Computed values

| crystal | space group | case | functional | remark | result | lab value |
|---|---|---|---|---|---|---|
| Hg2SiTe4 | Aem2 | - | TM | doubtful: it includes the strain energy of another functional's geometry | enthalpy of formation 0.0 eV atom⁻¹ | - |
| MgCdSi$_2$As$_4$ | No. 40 | - | r2SCAN | - | cell volume per atom 24 Å3/atom | - |
| Nb$_2$CoAl$_3$ | No. 166 | - | HSE06 | - | near-Fermi-level density of states (DOS, window half-width ≈ 0.2 eV) 0.541 states/eV per atom; Voigt–Reuss–Hill shear modulus 108.5 GPa; VRH Young's modulus 270.0 GPa; c$_{11}$ 313.1 GPa; c$_{12}$ 90.58 GPa; c$_{13}$ 115.0 GPa | - |
| Ta7Au6 | R-3m | - | r2SCAN | - | near-Fermi-level density of states (DOS, window half-width ≈ 0.4 eV) 0.761 states/eV per atom | - |
| SrCoSn2Ge | I4mm | - | r2SCAN | - | enthalpy of formation -0.3 eV atom⁻¹ | - |
| β-NbPt$_3$ | - | - | PBEsol+DMFT | - | maximum PM-phase persistent d-shell moment 0.079 Bohr magnetons; largest equal-time local magnetic moment of any d shell 1.711 Bohr magnetons; m*/m$_{band}$ 1.050 | - |
| VPtS$_2$Se$_2$ | No. 6 | - | HSE06+D3(BJ) | - | theoretical band gap E$_g$ 0.0 eV | - |
| PuSbTe | No. 129 | - | HSE06 | - | theoretical band gap E$_g$ 0.0 eV | - |
| IrCoAl$_2$ | No. 123 | +3% (001) biaxial strain, out-of-plane dimension fixed | HSE06 | - | theoretical band gap E$_g$ 0.0 eV | - |
| chlorosilane (SiH$_3$Cl) | No. 36 | - | r²SCAN+D3(BJ) | doubtful | m$_h$* (harmonic average over directions) 1.589 m0 | - |
| PuGe2 | C2/c | +2.25% uniaxial strain along [001] | PBEsol | - | maximum local spin moment 4.945 Bohr magnetons | - |
| PbFe$_2$F$_6$ | No. 162 | - | r²SCAN+rVV10 | - | theoretical band gap E$_g$ 0.0 eV | - |
| AgCuBr$_6$ | No. 149 | - | PBEsol+DMFT | - | maximum PM-phase persistent d-shell moment 0.008 Bohr magnetons; largest equal-time local magnetic moment of any d shell 0.263 Bohr magnetons; m*/m$_{band}$ 1.000 | - |
| tellurium (Te) | No. 15 | - | rev-vdW-DF2 | - | calculated density 5.790 g/cm^3; average nearest-neighbor distance ⟨d$_{NN}$⟩ 2.840 angstrom; a-axis lattice constant 16.34 angstrom; b lattice parameter 11.02 angstrom; cell parameter along the c axis 8.672 angstrom; conventional-cell β 110.3 ° | Te (hexagonal-rhombohedral, metallic, P3121): density 6.24 g/cm³ |
| RuPd$_3$Ir$_2$Si$_3$ | No. 8 | - | optB88-vdW | doubtful: it includes the strain energy of another functional's geometry | ΔE relative to the Amm2 configuration 1.468 meV per atom | - |
| KAlSiO4 | I-4 | -1% biaxial strain in the (001) plane | HSE06 | - | theoretical band gap E$_g$ 6.5 eV | - |
| Hf$_4$ZrRh | No. 123 | -1% axial strain in the [001] direction | PBEsol | - | near-Fermi-level density of states (DOS, window half-width ≈ 0.2 eV) 1.024 states/eV per atom; total energy per atom referenced to zero strain 0.529 meV per atom; uniaxial stress (tension positive) -0.654 GPa | - |
| InGaAlAs3 | I4mm | - | PET-MAD-S 1.6 (machine-learned potential) | without LO-TO splitting | highest Γ-point phonon frequency 304 1/cm | - |
| Sn5Ge3O8 | P4mm | - | r2SCAN | - | m$_h$* (harmonic average over directions) 2.940 m0 | - |
| Ag$_3$CuSe$_2$ | No. 72 | - | PBEsol | doubtful: it relaxed to a cell whose proportions differ from the given one's by over 8% | theoretical band gap E$_g$ 0.0 eV | - |
| C$_{12}$H$_4$Cl$_4$S$_4$ | No. 14 | external pressure of 4 GPa | HSE06+D3(BJ) | - | theoretical band gap E$_g$ 3.1 eV | - |
| Mo$_4$Ru$_5$Al | No. 123 | +2.25% shear, axes [100] and [001] | r2SCAN | - | average nearest-neighbor distance ⟨d$_{NN}$⟩ 2.651 angstrom; shortest center-to-vertex distance in the Mo coordination polyhedron 2.652 angstrom; maximum first-shell bond length around molybdenum 2.826 angstrom | - |
| HfTa2NbC3 | R3m | - | PBEsol | - | enthalpy of formation -0.7 eV atom⁻¹ | - |
| Sr$_3$Ga$_2$O$_6$ | No. 167 | - | PBEsol | doubtful | m$_h$* (harmonic average over directions) 3.468 m0 | - |